Ge in Si(001) (strain −2%, Δμ_Se = −0.17 eV); r2SCAN; surface energy (E<sub>surf</sub>): 0.512 J/m2; chemical potential Δμ at clearing: -1.01 eV; phase-boundary distance: 0.84 eV; ΔE<sub>seg</sub>: -0.0128 eV